## gaseous NiI, name: nickel monoiodide
ωB97X-D3(BJ) results
Ni–I interatomic distance: 2.369 Å